Simulation summary

* Y₂SnGe [C2/m], 4 + 4 superlattice: DFT-LDA density of states within about 0.4 eV of the Fermi level 0.546 states/eV per atom
* Sc₂Co₃Ir₃B₄ [P6/mmm], 1 + 1 superlattice: GGA-PBEsol density of states within about 0.4 eV of the Fermi level 0.575 states/eV per atom, spin polarisation near the Fermi level 3.05 %, largest spin moment on one atom 0.212 μB
* K₂TaNbO₆ [R3m], 1 + 1 superlattice: MS0 volume 13.0 Å³/atom
* In₂As₂TeSSe₄ [P3m1], 2 + 2 superlattice: rev-vdW-DF2 formation energy -0.27 eV/atom
* Zn₄TeSSe₂ [I-4], 1 + 1 superlattice: HSE06 hybrid DFT formation energy -0.80 eV/atom
* AgCuAuInBi₂ [Pmm2], 1 + 1 superlattice: PET-OMat-S (machine-learned potential) elastic Debye temperature 132.1 K
* ditungsten boride (W₂B) [Pbcn]: GGA-PBEsol density of states within about 0.4 eV of the Fermi level 0.413 states/eV per atom
* TiGeO4 [I41/a]: r2SCAN meta-GGA calculated band gap 3.06 eV
* SrCaAg₂AsP [P-3m1], 2 + 2 superlattice: AM05 formation energy -0.75 eV/atom
* AgAuIn₄ [P-6m2], 3 + 3 superlattice: r2SCAN+SOC volume 22.8 Å³/atom
* Ru₂NiPt₈Au [Pmm2], 1 + 1 superlattice: PET-OMat-S (machine-learned potential) shear modulus (Hill average) 47.56 GPa, Young's modulus (Hill average) 133.4 GPa, Poisson's ratio (Hill average) 0.403, longitudinal speed of sound in a polycrystal 3.984 km/s, transverse speed of sound in a polycrystal 1.609 km/s, elastic Debye temperature 219.0 K
* Nb4Ru2Co3Pt3 [R-3m], 2 + 2 superlattice: r2SCAN meta-GGA density of states within about 0.4 eV of the Fermi level 1.038 states/eV per atom, spin polarisation near the Fermi level -8.43 %, largest spin moment on one atom 1.712 μB